{"formula": "AlPd", "sg": "R-3", "case": "(31-42) slab", "xc": "r²SCAN+rVV10", "work function [eV]": 4.76}
{"formula": "Hf3NTi", "sg": "C2/m", "case": "(20-1) slab", "xc": "r2SCAN", "work function [eV]": 3.14}